1. CeLaFe2Si2 (P4mm), Ba substituting for La, 1 in 4: LAK density of states N(E) averaged over approximately EF ± 0.4 eV 1.047 states/eV per atom
2. bcc tantalum: r2SCAN meta-GGA density of states N(E) averaged over approximately EF ± 0.4 eV 1.240 states/eV per atom, shear modulus (VRH average) 69.35 GPa, Young's modulus (Voigt–Reuss–Hill average) 186.8 GPa, elastic tensor component C11 280.2 GPa, elastic tensor component C12 164.2 GPa, elastic tensor component C44 78.16 GPa [observed: shear modulus = 69 GPa (0 K), Young's modulus = 186 GPa (bulk), C11 = 267 GPa (bcc, single crystal, 298 K), C12 = 161 GPa (single crystal, 300 K), C44 = 81.8 GPa (bcc, single crystal, 300 K, adiabatic)]
3. rhombohedral Ta2V3Mn (R-3m, #166), Ti_Ta defect, doped with 25% titanium: DFT (PBEsol) density of states N(E) averaged over approximately EF ± 0.4 eV 0.649 states/eV per atom
4. rhombohedral RuNiGe4 (R-3m, #166), neutral Ge_Ni defect, 24 atoms per supercell: vdW-DF-C09 density of states N(E) averaged over approximately EF ± 0.4 eV 0.453 states/eV per atom
5. rhombohedral ordered Cd0.2Mg0.8Se0.2Te0.8 (R-3m, #166), neutral Li_i defect, 30 atoms per supercell: r2SCAN meta-GGA density of states N(E) averaged over approximately EF ± 0.4 eV 0.063 states/eV per atom
6. trigonal ordered Si1.5Ge0.5C (P3m1, #156), Bi_Ge defect, 1 out of 4: DFT (PBE) density of states N(E) averaged over approximately EF ± 0.4 eV 0.212 states/eV per atom
7. tetragonal ordered W0.5Mo0.5GeSi (P4mm, #99), Ga_Ge defect (next to 1 Mo, 5 Si and 4 W), doped with 6.25% gallium: rev-vdW-DF2 density of states N(E) averaged over approximately EF ± 0.4 eV 0.196 states/eV per atom
8. purple plague (Al2Au) (Fm-3m, #225), Zn_Au defect, 1 out of 8: DFT (PBEsol) density of states N(E) averaged over approximately EF ± 0.4 eV 0.272 states/eV per atom
9. monoclinic HfTa2Nb2C5 (Cm, #8), neutral V_C defect (next to 3 Nb and 3 Ta), 30 atoms per supercell: r2SCAN meta-GGA (remark: doubtful: the average over energy may be far from the value at the Fermi level itself, and can even change the other way) density of states N(E) averaged over approximately EF ± 0.4 eV 0.283 states/eV per atom
10. monoclinic Pt3PdGe2Si2 (Pm, #6): DFT (PBEsol) density of states N(E) averaged over approximately EF ± 0.4 eV 0.269 states/eV per atom
11. cubic Mg3Sb2P4 (P-43m, #215): WC density of states N(E) averaged over approximately EF ± 0.4 eV 0.246 states/eV per atom
12. orthorhombic ordered TiSi0.5Ge0.5 (Pmmm, #47), biaxially strained by -1.2% in the ordered crystal's own (100) plane: DFT (PBE) density of states N(E) averaged over approximately EF ± 0.4 eV 0.649 states/eV per atom
13. orthorhombic Ti2CuAl (Pmmm, #47), neutral Ti_Cu defect, 32 atoms per supercell: DFT (PBE) density of states N(E) averaged over approximately EF ± 0.4 eV 1.009 states/eV per atom
14. tetragonal PtNiAl2 (I4/mmm, #139): DFT-LDA density of states N(E) averaged over approximately EF ± 0.4 eV 0.405 states/eV per atom
15. trigonal ordered Sn0.25Si0.25Ge0.5 (P3m1, #156), neutral Si_i defect, 36 atoms per supercell: DFT (PBEsol) density of states N(E) averaged over approximately EF ± 0.4 eV 0.208 states/eV per atom
16. ZrAl3-type Pd3Tl (I4/mmm, #139), neutral Tl_Pd defect (site 3 of 3), 32 atoms per supercell: DFT (PBEsol) density of states N(E) averaged over approximately EF ± 0.4 eV 0.386 states/eV per atom
17. Co2ZrSi2 (I4/mmm): DFT (PBE) density of states N(E) averaged over approximately EF ± 0.4 eV 0.573 states/eV per atom
18. trigonal AuCuSn2 (P3m1, #156), In_Sn defect (site 1 of 6), doped with 16.7% indium: DFT (PBE) density of states N(E) averaged over approximately EF ± 0.4 eV 0.354 states/eV per atom
19. trigonal Ga3AsSb2 (P3m1, #156): revPBE+SOC (remark: doubtful) density of states N(E) averaged over approximately EF ± 0.4 eV 0.051 states/eV per atom
20. trigonal TaNbN (P31m, #157), neutral V_Nb defect, 27 atoms per supercell: r2SCAN meta-GGA density of states N(E) averaged over approximately EF ± 0.4 eV 0.356 states/eV per atom
21. A15 trivanadium silicide, neutral Si_V defect, 32 atoms per supercell: DFT-LDA density of states N(E) averaged over approximately EF ± 0.4 eV 1.084 states/eV per atom
22. trigonal nickel(II) sulfide (NiS) (P-3m1, #164), neutral S_Ni defect, 36 atoms per supercell: r2SCAN meta-GGA density of states N(E) averaged over approximately EF ± 0.4 eV 0.706 states/eV per atom
23. tetragonal copper gallium sulfide (CuGaS2) (P4/mmm, #123), neutral Cu_S defect (next to 2 Cu and 4 Ga), 32 atoms per supercell: r2SCAN meta-GGA density of states N(E) averaged over approximately EF ± 0.4 eV 0.365 states/eV per atom
24. germanium-I, neutral V_Ge defect, 32 atoms per supercell: optB88-vdW density of states N(E) averaged over approximately EF ± 0.4 eV 0.235 states/eV per atom